PBEsol predicts that ZnTe [P6₃/mmc] has a density of states within about 0.2 eV of the Fermi level of 0.278 states/eV per atom and a mean Fermi velocity of 5.727 10⁵ m/s.
PBEsol gives Ni₂LaSi₃ [P6/mmm] a density of states within about 0.2 eV of the Fermi level of 0.471 states/eV per atom.
r2SCAN gives Ag [Cmcm] a density of states within about 0.2 eV of the Fermi level of 0.237 states/eV per atom and a mean Fermi velocity of 13.55 10⁵ m/s.
PBE gives Pb₄As [I4/mmm] a density of states within about 0.2 eV of the Fermi level of 0.489 states/eV per atom.
PBE predicts that ordered Si₀.₅Ge₀.₁₂₅Sn₀.₃₇₅ [Cm] has a density of states within about 0.2 eV of the Fermi level of 0.030 states/eV per atom.
PW91 predicts that rocksalt YSb [Fm3̄m] (P = 4.5 GPa) has a density of states within about 0.2 eV of the Fermi level of 0.144 states/eV per atom.
r2SCAN predicts that PbAg₂GeO₄ [P3̄m1] (P = 4 GPa) has a density of states within about 0.2 eV of the Fermi level of 0.351 states/eV per atom.
rSCAN gives Mo2Ru3 [P-3m1] (at 10 GPa) a density of states within about 0.2 eV of the Fermi level of 0.912 states/eV per atom.
PBE gives NiPd₂PtSi₄ [Pm] ((100)-plane biaxial strain: +2.4%) a density of states within about 0.2 eV of the Fermi level of 0.322 states/eV per atom, an energy relative to the unstrained cell of 13.99 meV/atom and a mean in-plane stress, positive in tension of 6.056 GPa.
PBE predicts that VHfSiO₆ [P3m1] (P = 10 GPa) has a density of states within about 0.2 eV of the Fermi level of 0.545 states/eV per atom, a spin polarisation near the Fermi level of 100 % and a largest spin moment on one atom of 1.055 μB.
RPBE predicts that Sn₂CuAg₅ [Pm] (uniaxially strained by -0.5% along [001]) has a density of states within about 0.2 eV of the Fermi level of 0.253 states/eV per atom.
r2SCAN gives CuCoSi₂ [Pmc2₁] (under biaxial strain of +2% in the (001) plane, other dimensions fixed) a density of states within about 0.2 eV of the Fermi level of 0.299 states/eV per atom.
AM05 gives PdZnAl4 [I422] (+1.2% biaxial strain in the (100) plane) a density of states within about 0.2 eV of the Fermi level of 0.365 states/eV per atom.
r2SCAN predicts that 1T-CrSe₂ ((0001)-plane biaxial strain: -1.5%) has a density of states within about 0.2 eV of the Fermi level of 0.466 states/eV per atom, a mean Fermi velocity of 4.765 10⁵ m/s, a spin polarisation near the Fermi level of 56.27 % and a largest spin moment on one atom of 2.815 μB.
rSCAN gives Pt2Si [P63/mmc] a density of states within about 0.2 eV of the Fermi level of 0.359 states/eV per atom.
r2SCAN gives an ultrathin sheet of NbS₂ a density of states within about 0.2 eV of the Fermi level of 0.567 states/eV per atom.
PBE+D3(BJ) gives AlTi₅I₂ [I4/mmm] (remark: doubtful: the average over energy may be far from the value at the Fermi level itself, and can even change the other way) a density of states within about 0.2 eV of the Fermi level of 1.014 states/eV per atom.
LDA gives Sn₄P₃ [R3̄m] (remark: doubtful) a density of states within about 0.2 eV of the Fermi level of 0.324 states/eV per atom.
PBE predicts that ZnAl2CGe [P3m1] has a density of states within about 0.2 eV of the Fermi level of 0.405 states/eV per atom.
r2SCAN predicts that NbTaAsP [Pmm2] (uniaxially strained by +1.6% along [010]) has a density of states within about 0.2 eV of the Fermi level of 0.136 states/eV per atom.
revPBE gives In₃ScB₃ [R3m] a density of states within about 0.2 eV of the Fermi level of 0.395 states/eV per atom.
revPBE predicts that bct Sn [I4/mmm] has a density of states within about 0.2 eV of the Fermi level of 0.580 states/eV per atom, a mean Fermi velocity of 14.40 10⁵ m/s, a shear modulus (Hill average) of 10.29 GPa, a Young's modulus (Hill average) of 28.66 GPa, an elastic constant C11 of 49.01 GPa and an elastic constant C12 of 41.04 GPa. In experiments on Sn (I41/amd), the Young's modulus is 55 GPa (298 K). In experiments on Sn (tetragonal, I41/amd), the shear modulus is 20.4 GPa (polycrystal).
r2SCAN gives V₂TaCN₂ [Amm2] a density of states within about 0.2 eV of the Fermi level of 0.585 states/eV per atom.
PBEsol predicts that TiZrSiGe [Pm] ((001)-plane biaxial strain: -0.75%) has a density of states within about 0.2 eV of the Fermi level of 0.278 states/eV per atom, an energy relative to the unstrained cell of 1.770 meV/atom and a mean in-plane stress, positive in tension of -1.955 GPa.
LDA predicts that MgPt3N3F3 [Pm] (-2% biaxial strain in the (001) plane) has a density of states within about 0.2 eV of the Fermi level of 0.310 states/eV per atom, an energy relative to the unstrained cell of 12.64 meV/atom and a mean in-plane stress, positive in tension of -7.253 GPa.
revTPSS gives Al₂Ti₅C₃ MAX phase a density of states within about 0.2 eV of the Fermi level of 0.338 states/eV per atom.
PBE predicts that TiCrN₂ [P4/mmm] (uniaxial [001] strain of -3%, laterally clamped) has a density of states within about 0.2 eV of the Fermi level of 0.345 states/eV per atom, a mean Fermi velocity of 5.260 10⁵ m/s, a spin polarisation near the Fermi level of -10.88 %, a largest spin moment on one atom of 2.241 μB, an energy relative to the unstrained cell of 18.61 meV/atom and a uniaxial stress, positive in tension of -21.50 GPa.
LDA gives Sn₃CdS₄ [P4mm] (remark: doubtful) a density of states within about 0.2 eV of the Fermi level of 0.195 states/eV per atom.
PBEsol predicts that Fe₂MnGe [Fm3̄m] (remark: not the ground state) has a density of states within about 0.2 eV of the Fermi level of 1.041 states/eV per atom, a mean Fermi velocity of 1.348 10⁵ m/s, a spin polarisation near the Fermi level of 93.96 % and a largest spin moment on one atom of 2.576 μB.
r2SCAN gives FeMn [P4/nmm] ((001)-plane biaxial strain: +1.5%) a density of states within about 0.2 eV of the Fermi level of 0.864 states/eV per atom, a mean Fermi velocity of 2.385 10⁵ m/s, a spin polarisation near the Fermi level of 48.27 % and a largest spin moment on one atom of 2.520 μB.
LDA gives MnP-type NiSi [Pnma] a density of states within about 0.2 eV of the Fermi level of 0.242 states/eV per atom.
PBEsol gives VHfO₄ [P4/mmm] (lattice parameters set to HfZrO₄ values) a density of states within about 0.2 eV of the Fermi level of 0.480 states/eV per atom, a spin polarisation near the Fermi level of 99.98 % and a largest spin moment on one atom of 1.127 μB.